DFT results

Si, Mg$_\text{Si}$ defect, M$_{tot}$ = 3 μ_B at q = +1, M$_{tot}$ = 2 μ_B at q = 0 by HSE06 (remark: the spin is unsure; such barriers missed their lab check, and real ones can be far lower) → Marcus barrier for electron capture in charge state +1 1.15 eV, E$_{b}$ (Marcus), hole capture, q = 0 0.01 eV
an antiparallel bilayer of PtS2 midway between AbC AcB and AbC BaC stacking, under a vertical pressure of 1 GPa, sites lettered from the bottom, anions in capitals by r²SCAN+rVV10 (remark: not checked against measurements) → total energy (enthalpy) minus that of the AbC AcB stacking 31.32 meV per unit cell, interlayer distance between facing atomic planes 2.910 Å
am-InGaZnO$_{4}$, In atom (bonded to 6 O; to 5 O without the defect; 2.65 Å from the defect) at interstitial H (charge +1; as a hydroxyl; nearest metals In at 2.6 Å, In at 2.7 Å, Ga at 3.0 Å, Ga at 3.0 Å and Zn at 3.4 Å) by r2SCAN (remark: not checked against measurements; a learned potential made the glass; without the cell's charged background, about 0.2 eV higher per unit of positive charge; with the core hole its sign may differ) → ΔE$_{B}$(In 1s, initial state) with respect to the pristine-film In average 0.26 eV, initial-state In 1s core-level binding energy shift relative to the same atom in the defect-free structure 0.18 eV
(101) surface of α-cristobalite SiO$_{2}$ with a single-silanol density of 4.9 nm⁻², surface O atom (bonded to 2 Si, and to C of the adsorbate; 1.8 Å below the adsorbate-free surface's top heavy atom) beside intact adsorbed CH2, 0.61 nm⁻² coverage by PBEsol ΔSCF on r²SCAN+rVV10 geometries (remark: its lab check passed, but had no case like this; at best metastable, as a reacted form is lower) → O 1s XPS peak position on a binding-energy scale zeroed at the adsorbate-free surface's vacuum level and calibrated with one measured line 539.94 eV, ΔBE(O 1s) vs. the substrate peak 2.00 eV
reaction Ru(C6H6)(chd)(g) + 6 N2H4(g) → Ru(s) + 12 HCN(g) + 13 H2(g), chd: 1,3-cyclohexadiene by CCSD(T) with measured sublimation enthalpies → ΔH(298 K) of reaction 7.65 eV
MoI* → Mo* + I* on Si-precovered Mo(110) (14.3 Si/nm²), in-plane cell area 1.12 nm² by harmonic transition-state theory on optB88-vdW//rev-vdW-DF2 (remark: the same calculation in rev-vdW-DF2 missed its lab check on clean surfaces' barriers; the surface itself rearranges; the layer rearranges into a higher form than its reference, and a lower one may exist) → log10 of the reverse rate constant in s⁻¹ at 300 °C, per site at unit coverages 13.1
clean W(110) surface, tetrakis(dimethylamido)hafnium adsorbed on a full inhibitor layer of pyrrole (bound by pyrrole → C4H4N* + ½ H2; 4.7 per nm²), supercell area 1.48 nm², p$_{gas}$ = 10 Pa by transition-state theory on r²SCAN+rVV10 (remark: not checked against measurements; with estimated vibrations) → log₁₀ of the equilibrium fractional surface coverage of the undissociated molecule at 250 °C, reactions excluded -5.3
a free-standing (100) film of 6 cation layers cut from antipolar orthorhombic (Pbca) HfO2, indexed on a 10.0 × 5.2 × 5.0 Å cell, 2×1 cell, bare by one-shot HSE06 on r²SCAN+rVV10 orbitals and geometries (remark: this method missed its lab check; the k-mesh can miss a band edge) → ionisation energy from the bulk band edge (mean of both faces) 9.44 eV